## Pt3Cd2Cu (space group P-3m1)
LDA results
volume: 15.1 Å³/atom

## Sc3Ir2Zn (space group P4/mmm, no. 123)
LAK results
volume: 17.8 Å³/atom